{"compound": "aniline adsorbed on chlorinated monoclinic HfO2(-111), with 2.3 terminal Cl and 6.9 bridging Cl per nm²", "system": "coverage 0.76 per nm², intact", "method": "r2SCAN+rVV10", "minimum non-bonding separation of adsorbate N from surface Hf [Å]": 3.34, "largest change in C-N bond length on adsorption [Å]": 0.012}